Computed values

formula, symmetry, case, functional, result
CdHgS2, R3m, -, DFT (r2SCAN), direction-averaged hole mass mh (harmonic mean) 0.178 m_e
ordered CaCoSn0.5Si0.5, "P2_1/m, no. 11", (2+2) SL, DFT (r2SCAN), density of electronic states g(E) within roughly 0.4 eV on either side of the Fermi level 0.662 states/eV per atom